Relaxed structures from a DFT study of interstitial B at the C core of the 90° Shockley partial in SiC (F-43m)

They can include metastable forms and reference structures, such as a clean host or a free molecule. Learned potentials proposed many of the starting structures, and made any amorphous part.

The defect in the dipole's cell (BC288Si288, charge -1), relaxed in r2SCAN:
577
Lattice="15.0888 -15.1411 0.0158 16.9147 15.1411 -0.0209 0 0 12.3218" pbc="T T T"
C 15.712 -12.928 0.013
Si 17.458 -12.284 0.013
C 12.038 -10.436 0.01
Si 13.823 -9.792 0.009
C 8.435 -7.899 0.012
C 13.814 -7.893 0.006
Si 15.6 -7.259 0.005
C 15.636 -5.368 0.005
Si 22.68 -4.791 0.001
Si 6.603 -4.697 0.01
Si 17.422 -4.734 0.004
C 27.877 -2.933 0.044
C 6.531 -2.804 0.006
C 12.188 -2.829 0
C 17.513 -2.848 0.006
Si 24.445 -2.333 0.015
Si 2.886 -2.194 0.013
Si 14.024 -2.202 0.004
Si 19.301 -2.214 0.007
C 2.634 -0.306 0.035
C 14.276 -0.318 0.005
C 19.475 -0.327 0.017
C 29.408 -0.34 0.01
Si 0.828 0.32 0.011
Si 16.071 0.32 -0.001
Si 21.266 0.29 0.028
Si 6.057 0.364 0.017
C 16.262 2.208 0
C 21.591 2.182 0.014
Si 18.06 2.843 0.002
Si 12.819 2.898 -0.002
C 18.144 4.735 -0.001
C 23.515 4.695 0.023
C 12.865 4.763 0
Si 25.332 5.301 0.003
Si 14.628 5.376 -0.002
Si 19.939 5.362 0.004
C 14.64 7.25 0
C 19.963 7.259 -0.001
Si 11.108 7.857 0.01
Si 16.403 7.888 -0.004
Si 21.753 7.89 0.003
C 11.092 9.716 0.028
C 16.373 9.773 -0.006
C 21.733 9.791 -0.006
Si 12.842 10.351 0.016
Si 18.135 10.411 -0.008
C 18.046 12.298 -0.012
Si 14.494 12.912 0.003
Si 27.568 0.221 0.062
Si 10.908 0.502 0.139
Si 23.45 2.78 0.051
Si 8.811 0.509 1.167
C 9.409 -2.736 1.449
C 13.052 -12.939 1.549
C 14.737 -10.407 1.549
C 20.032 -10.361 1.529
Si 16.503 -9.771 1.547
C 11.127 -7.895 1.546
C 16.489 -7.884 1.545
C 21.778 -7.872 1.532
Si 12.925 -7.26 1.548
Si 23.55 -7.276 1.539
Si 18.259 -7.247 1.542
C 12.961 -5.357 1.548
C 18.288 -5.366 1.542
C 23.545 -5.427 1.539
C 7.551 -5.302 1.545
Si 9.366 -4.667 1.507
Si 14.766 -4.732 1.548
Si 20.065 -4.747 1.54
C 20.143 -2.866 1.536
Si 21.926 -2.262 1.535
Si 11.333 -2.155 1.527
Si 16.679 -2.204 1.55
C 22.184 -0.384 1.484
Si 30.221 0.306 1.542
C 3.265 2.232 1.535
C 13.638 2.217 1.54
C 18.92 2.209 1.549
C 8.445 2.324 1.466
Si 26.278 2.691 1.544
Si 15.415 2.848 1.543
Si 4.984 2.91 1.517
Si 10.196 2.951 1.522
C 26.242 4.649 1.536
C 15.491 4.734 1.539
C 20.825 4.728 1.55
C 10.218 4.8 1.533
Si 6.698 5.412 1.504
Si 11.988 5.384 1.538
Si 17.269 5.37 1.539
C 11.993 7.245 1.544
C 17.291 7.26 1.536
C 22.661 7.256 1.546
Si 13.755 7.87 1.541
Si 19.07 7.895 1.537
C 13.732 9.738 1.546
C 19.047 9.79 1.534
Si 15.476 10.396 1.536
Si 20.826 10.433 1.533
C 15.399 12.277 1.534
Si 17.13 12.932 1.53
C 16.932 14.822 1.531
Si 14.812 -12.298 1.552
Si 11.125 -9.817 1.552
Si 7.542 -7.24 1.555
Si 25.289 -4.78 1.577
C 25.24 -2.901 1.612
C 3.836 -2.811 1.556
C 14.866 -2.84 1.552
Si 26.969 -2.237 1.576
Si 5.618 -2.143 1.569
C 26.797 -0.424 1.569
C 5.35 -0.254 1.615
C 11.748 -0.302 1.59
C 16.88 -0.317 1.556
Si 24.125 0.176 1.612
Si 3.494 0.347 1.567
Si 13.489 0.326 1.562
Si 18.682 0.319 1.555
C 24.398 2.088 1.573
Si 20.751 2.828 1.56
Si 22.64 5.332 1.566
C 9.087 -0.276 2.892
Si 8.6 -2.105 3.021
Si 21.389 0.267 3.015
Si 27.572 0.268 3.024
Si 7.577 2.955 3.014
C 7.58 4.81 3.04
C 15.721 -12.924 3.094
Si 17.467 -12.283 3.095
C 12.06 -10.415 3.091
C 17.397 -10.398 3.087
Si 13.837 -9.779 3.089
Si 19.151 -9.754 3.08
C 8.44 -7.892 3.092
C 13.826 -7.884 3.086
C 19.134 -7.882 3.08
Si 15.609 -7.253 3.085
Si 20.898 -7.264 3.075
Si 10.234 -7.238 3.082
C 15.646 -5.363 3.085
C 20.908 -5.408 3.079
C 10.255 -5.307 3.071
Si 22.676 -4.831 3.078
Si 12.078 -4.707 3.088
Si 17.433 -4.73 3.083
Si 6.655 -4.64 3.091
C 22.686 -3.011 3.071
C 27.873 -2.908 3.091
C 12.159 -2.808 3.098
C 17.535 -2.843 3.083
C 6.652 -2.67 3.092
Si 2.882 -2.194 3.091
Si 14.015 -2.192 3.096
Si 19.332 -2.214 3.078
C 2.649 -0.303 3.093
C 14.273 -0.308 3.123
C 19.556 -0.328 3.067
C 29.415 -0.33 3.082
Si 0.851 0.324 3.083
Si 10.856 0.347 3.091
Si 16.074 0.326 3.106
C 11.008 2.239 3.058
C 16.265 2.214 3.086
C 21.656 2.16 3.087
C 27.279 2.172 3.076
C 5.823 2.358 3.069
Si 23.547 2.71 3.137
Si 18.064 2.85 3.085
Si 29.048 2.825 3.07
Si 12.782 2.855 3.074
C 12.843 4.734 3.076
C 18.147 4.743 3.081
C 23.547 4.659 3.105
Si 25.352 5.312 3.078
Si 9.342 5.411 3.068
Si 14.616 5.361 3.077
Si 19.944 5.37 3.084
C 14.634 7.239 3.077
C 9.34 7.265 3.072
C 19.973 7.273 3.079
Si 11.107 7.869 3.078
Si 16.399 7.883 3.076
Si 21.769 7.909 3.08
C 11.092 9.729 3.086
C 16.373 9.768 3.073
C 21.765 9.832 3.073
Si 12.841 10.37 3.079
Si 18.133 10.409 3.073
C 18.046 12.297 3.069
Si 14.495 12.922 3.067
Si 24.374 -2.324 3.214
Si 6.02 0.507 3.216
C 23.909 -0.532 3.672
Si 8.107 0.516 4.251
C 22.359 -0.488 4.403
C 8.436 2.327 4.549
C 13.061 -12.934 4.638
Si 14.82 -12.295 4.636
C 14.742 -10.403 4.631
C 20.031 -10.356 4.63
Si 11.152 -9.783 4.629
Si 16.507 -9.768 4.628
C 11.141 -7.873 4.623
C 16.493 -7.881 4.626
C 21.781 -7.87 4.617
Si 23.551 -7.269 4.63
Si 7.543 -7.238 4.631
Si 12.936 -7.249 4.625
Si 18.263 -7.246 4.621
C 12.972 -5.351 4.623
C 18.294 -5.367 4.622
C 23.553 -5.416 4.634
C 7.55 -5.304 4.631
Si 20.071 -4.753 4.618
Si 9.364 -4.667 4.622
Si 14.777 -4.728 4.625
C 20.152 -2.879 4.618
C 3.82 -2.828 4.625
C 14.885 -2.839 4.626
C 9.401 -2.737 4.619
Si 21.935 -2.311 4.598
Si 26.998 -2.27 4.612
Si 16.702 -2.2 4.624
Si 5.584 -2.143 4.629
C 26.829 -0.38 4.553
C 16.939 -0.315 4.628
Si 18.756 0.319 4.611
Si 30.231 0.311 4.607
C 3.258 2.234 4.626
C 13.622 2.222 4.62
C 18.941 2.211 4.617
Si 15.407 2.85 4.618
Si 20.775 2.819 4.611
Si 26.36 2.802 4.627
Si 4.98 2.916 4.622
Si 10.19 2.908 4.596
C 15.485 4.735 4.618
C 20.834 4.724 4.619
C 26.283 4.711 4.619
C 10.213 4.775 4.604
Si 22.648 5.331 4.626
Si 6.699 5.411 4.592
Si 11.981 5.376 4.614
Si 17.265 5.371 4.617
C 11.988 7.242 4.616
C 17.289 7.259 4.616
C 22.663 7.256 4.618
Si 13.753 7.866 4.614
Si 19.068 7.894 4.615
C 13.731 9.734 4.611
C 19.044 9.785 4.612
Si 15.476 10.394 4.611
Si 20.82 10.426 4.611
C 15.4 12.278 4.605
Si 17.136 12.932 4.609
C 16.951 14.825 4.611
Si 25.315 -4.816 4.652
C 25.307 -2.972 4.683
Si 11.289 -2.155 4.652
C 5.176 -0.28 4.684
C 11.56 -0.269 4.697
Si 3.434 0.339 4.652
Si 13.417 0.341 4.652
C 24.576 2.131 4.699
Si 25.065 0.244 4.866
C 7.831 -0.282 5.959
C 27.883 -2.934 6.147
Si 8.322 -2.138 6.094
C 19.654 -0.329 6.115
C 29.412 -0.344 6.142
Si 16.08 0.326 6.15
Si 21.561 0.271 6.071
Si 27.615 0.253 6.087
C 21.689 2.17 6.129
C 5.875 2.262 6.146
Si 18.064 2.849 6.147
Si 7.587 2.942 6.102
C 7.578 4.798 6.127
Si 9.343 5.397 6.144
Si 12.847 10.345 6.146
Si 14.501 12.903 6.141
C 15.719 -12.923 6.182
Si 17.464 -12.279 6.179
C 12.057 -10.415 6.173
C 17.398 -10.391 6.171
Si 13.838 -9.778 6.172
Si 19.15 -9.733 6.163
C 8.442 -7.883 6.174
C 13.825 -7.881 6.168
C 19.141 -7.86 6.163
Si 15.61 -7.251 6.167
Si 10.24 -7.244 6.164
Si 20.911 -7.24 6.159
C 15.649 -5.359 6.166
C 20.936 -5.367 6.163
C 10.271 -5.33 6.151
Si 22.711 -4.766 6.174
Si 6.603 -4.696 6.17
Si 12.089 -4.717 6.162
Si 17.439 -4.726 6.163
C 22.775 -2.881 6.176
C 6.531 -2.803 6.168
C 12.191 -2.824 6.161
C 17.548 -2.838 6.163
Si 2.891 -2.193 6.176
Si 14.029 -2.197 6.163
Si 19.356 -2.21 6.154
C 2.646 -0.305 6.204
C 14.281 -0.313 6.162
Si 0.847 0.324 6.183
Si 6.058 0.365 6.18
C 16.263 2.214 6.155
C 27.28 2.153 6.17
C 11.064 2.349 6.152
Si 23.553 2.758 6.182
Si 29.052 2.826 6.162
Si 12.815 2.901 6.157
C 18.144 4.739 6.154
C 23.547 4.687 6.166
C 12.862 4.766 6.157
Si 25.352 5.326 6.157
Si 14.626 5.377 6.157
Si 19.94 5.363 6.152
C 9.34 7.252 6.153
C 14.64 7.25 6.156
C 19.963 7.26 6.154
Si 11.111 7.849 6.161
Si 16.403 7.888 6.155
Si 21.753 7.893 6.154
C 11.098 9.703 6.173
C 16.375 9.771 6.152
C 21.734 9.793 6.151
Si 18.137 10.411 6.152
C 18.052 12.297 6.151
Si 24.561 -2.32 6.271
Si 10.905 0.504 6.3
C 25.124 -0.51 6.65
Si 8.81 0.509 7.329
C 26.65 -0.527 7.453
C 9.41 -2.734 7.61
Si 18.738 0.318 7.65
C 8.444 2.323 7.627
C 13.053 -12.942 7.72
Si 14.814 -12.298 7.721
C 14.737 -10.407 7.714
C 20.033 -10.358 7.692
Si 11.126 -9.814 7.713
Si 16.505 -9.768 7.711
C 11.128 -7.892 7.708
C 16.493 -7.88 7.707
C 21.778 -7.868 7.697
Si 12.926 -7.258 7.709
Si 23.547 -7.276 7.708
Si 7.543 -7.234 7.715
Si 18.265 -7.24 7.704
C 12.964 -5.355 7.708
C 18.301 -5.357 7.704
C 23.547 -5.423 7.717
C 7.551 -5.299 7.707
Si 25.314 -4.856 7.746
Si 9.367 -4.665 7.669
Si 14.77 -4.73 7.706
Si 20.08 -4.731 7.704
C 3.836 -2.812 7.719
C 14.874 -2.837 7.707
C 20.174 -2.847 7.703
Si 27.003 -2.357 7.684
Si 11.334 -2.154 7.687
Si 16.692 -2.201 7.696
Si 21.962 -2.229 7.714
Si 5.619 -2.143 7.731
C 11.748 -0.301 7.749
C 16.915 -0.315 7.681
C 22.248 -0.344 7.704
Si 3.498 0.347 7.733
Si 13.489 0.328 7.718
Si 30.206 0.304 7.685
C 3.267 2.234 7.7
C 13.638 2.22 7.698
C 18.935 2.208 7.677
Si 26.267 2.715 7.706
Si 20.764 2.822 7.669
Si 4.985 2.912 7.68
Si 10.195 2.95 7.684
Si 15.415 2.85 7.698
C 15.49 4.736 7.698
C 20.83 4.725 7.685
C 26.242 4.659 7.697
C 10.217 4.797 7.695
Si 22.638 5.349 7.695
Si 6.697 5.414 7.668
Si 11.988 5.379 7.697
Si 17.269 5.37 7.696
C 11.994 7.236 7.701
C 17.29 7.26 7.697
C 22.66 7.265 7.694
Si 13.754 7.864 7.696
Si 19.071 7.894 7.695
C 13.731 9.733 7.692
C 19.047 9.788 7.695
Si 15.476 10.39 7.691
Si 20.826 10.433 7.693
C 15.398 12.272 7.683
Si 17.13 12.929 7.687
C 16.92 14.82 7.688
C 25.308 -3.033 7.795
C 5.352 -0.254 7.779
C 24.379 2.135 7.774
Si 24.095 0.245 7.941
C 9.088 -0.277 9.054
Si 27.435 0.199 9.13
C 17.397 -10.396 9.25
Si 19.151 -9.749 9.242
C 13.815 -7.897 9.248
C 19.138 -7.873 9.243
Si 15.602 -7.259 9.246
Si 10.229 -7.245 9.244
Si 20.903 -7.248 9.24
C 15.641 -5.368 9.244
C 20.919 -5.38 9.246
C 10.254 -5.311 9.232
Si 12.076 -4.711 9.247
Si 17.429 -4.73 9.242
C 27.888 -2.944 9.236
C 17.526 -2.844 9.238
Si 14.016 -2.194 9.25
Si 19.316 -2.209 9.23
Si 8.601 -2.106 9.183
C 19.501 -0.323 9.203
C 29.325 -0.35 9.175
Si 0.837 0.322 9.243
Si 16.085 0.323 9.243
Si 21.285 0.312 9.184
C 27.207 2.099 9.233
C 11.009 2.237 9.219
C 16.27 2.211 9.235
C 21.596 2.197 9.23
C 5.824 2.356 9.231
Si 18.069 2.842 9.228
Si 29.01 2.787 9.235
Si 12.784 2.854 9.234
Si 7.577 2.953 9.176
C 12.844 4.733 9.239
C 18.15 4.736 9.234
C 23.511 4.718 9.248
C 7.579 4.807 9.201
Si 25.332 5.309 9.238
Si 9.342 5.404 9.229
Si 14.616 5.361 9.239
Si 19.946 5.364 9.233
C 14.631 7.241 9.24
C 9.34 7.255 9.234
C 19.974 7.269 9.234
Si 11.114 7.838 9.246
Si 16.398 7.882 9.238
Si 21.768 7.909 9.237
C 16.368 9.768 9.236
C 21.765 9.831 9.233
Si 12.847 10.332 9.235
Si 18.131 10.407 9.234
C 18.04 12.295 9.23
Si 14.495 12.905 9.214
C 15.72 -12.926 9.257
Si 17.467 -12.283 9.258
C 12.032 -10.447 9.252
Si 13.821 -9.796 9.252
C 8.436 -7.895 9.254
Si 22.687 -4.784 9.255
Si 6.654 -4.64 9.253
C 22.723 -2.92 9.265
C 12.159 -2.81 9.257
C 6.652 -2.671 9.254
Si 24.476 -2.349 9.328
Si 2.878 -2.196 9.253
C 2.64 -0.305 9.254
C 14.28 -0.31 9.27
Si 10.858 0.346 9.251
Si 23.445 2.819 9.264
C 11.107 9.68 9.259
Si 6.021 0.507 9.379
C 24.588 -0.5 9.549
Si 8.109 0.515 10.413
C 8.438 2.326 10.711
C 13.034 -12.953 10.789
Si 14.802 -12.309 10.794
C 14.729 -10.416 10.791
C 20.03 -10.358 10.791
Si 11.112 -9.832 10.791
Si 16.498 -9.775 10.789
C 11.12 -7.905 10.783
C 16.485 -7.887 10.787
C 21.778 -7.872 10.777
Si 12.92 -7.268 10.786
Si 23.548 -7.275 10.787
Si 7.54 -7.241 10.795
Si 18.256 -7.247 10.783
C 12.961 -5.366 10.782
C 18.283 -5.367 10.783
C 23.549 -5.423 10.791
C 7.549 -5.306 10.792
Si 25.318 -4.849 10.813
Si 9.363 -4.67 10.783
Si 14.766 -4.737 10.784
Si 20.057 -4.742 10.783
C 25.325 -3.018 10.834
C 20.119 -2.863 10.782
C 3.817 -2.831 10.786
C 14.873 -2.847 10.784
C 9.402 -2.739 10.78
Si 27.057 -2.375 10.804
Si 11.29 -2.158 10.812
Si 16.684 -2.207 10.781
Si 21.882 -2.248 10.787
Si 5.582 -2.145 10.79
C 26.98 -0.509 10.781
C 21.915 -0.352 10.766
C 5.174 -0.281 10.844
C 16.906 -0.321 10.781
Si 3.43 0.337 10.811
Si 13.425 0.337 10.808
Si 18.699 0.316 10.772
Si 30.16 0.293 10.758
C 24.264 2.132 10.814
C 3.258 2.232 10.786
C 13.627 2.219 10.78
C 18.917 2.206 10.778
Si 26.23 2.672 10.788
Si 15.413 2.844 10.777
Si 20.733 2.832 10.784
Si 4.979 2.915 10.782
Si 10.192 2.905 10.757
C 26.22 4.631 10.777
C 15.489 4.731 10.778
C 20.82 4.731 10.783
C 10.214 4.771 10.765
Si 6.698 5.409 10.751
Si 11.983 5.371 10.782
Si 17.27 5.365 10.777
Si 22.628 5.35 10.794
C 11.99 7.234 10.789
C 17.29 7.255 10.776
C 22.656 7.265 10.783
Si 13.752 7.865 10.783
Si 19.069 7.889 10.776
C 13.725 9.737 10.785
C 19.042 9.781 10.772
Si 15.471 10.396 10.776
Si 20.819 10.423 10.773
C 15.386 12.282 10.77
Si 17.123 12.931 10.768
C 16.908 14.822 10.755
B 25.507 -0.431 10.887
C 11.565 -0.271 10.856
Si 23.609 0.291 10.856
C 7.831 -0.283 12.121
C 24.545 -0.494 12.188
C 17.393 -10.397 12.329
Si 19.145 -9.74 12.323
C 19.132 -7.869 12.322
Si 10.232 -7.257 12.324
Si 20.9 -7.251 12.317
C 20.913 -5.386 12.319
C 10.267 -5.339 12.311
Si 12.084 -4.724 12.323
C 22.704 -2.935 12.312
Si 8.322 -2.139 12.254
C 27.233 2.117 12.313
C 5.875 2.26 12.306
C 11.066 2.348 12.313
Si 29.017 2.801 12.311
Si 7.587 2.941 12.262
C 7.578 4.797 12.286
Si 9.344 5.395 12.303
C 9.341 7.249 12.309
